DFT results

When Y-substituted wurtzite AlN (8.33% of all cation sites) with substitution limited to every second c-plane cation layer (relaxed lattice, Al₄₄Y₄N₄₈ simulation cell) is calculated with GGA-PBEsol, the static permittivity perpendicular to c (at fixed strain) is 9.04 and the static permittivity along c (at fixed strain) is 10.63.